First-principles data

[HSE12s] CsH2N(010) slab (space group P2_1/m), 10.4 Å film: CBM depth below vacuum = 0.92 eV
[hybrid DFT (HSE06)] KYSiS4 (space group P21), Ba substituting for Y, 1 in 4: computed largest spacing between adjacent energy levels near the Fermi level = 3.544 eV, computed E_LUMO − E_HOMO = 0.000 eV
[DFT (LDA)] magnesium mercury zinc telluride Mg2HgZnTe4 (space group P-4m2), cadmium dopant on a zinc site, 1 in 4 (remark: doubtful: it includes the strain energy of another functional's geometry): energy of substitution = -0.05 eV
[HSEsol] Zr2WMoS8 (space group Pm): density of states within about 0.4 eV of the Fermi energy = 0.352 states/eV per atom